First-principles data

DFT (PBEsol) run on wurtzite BeO (P6₃mc, No. 186), Zn interstitial migration, path: the lowest for long-range travel within one plane, charge +2 (remark: not checked against measurements) finished: migration barrier = 1.04 eV, migration volume (positive if pressure raises the barrier) = 0.9 Å³, slope of the migration barrier with tensile biaxial strain in the (001) plane = 10 meV/%, slope of the migration barrier with tensile strain under uniaxial stress along [100] (minimum over orientations) = -1 meV/%, slope of the migration barrier with tensile strain under uniaxial stress along [100] (maximum over orientations) = 12 meV/%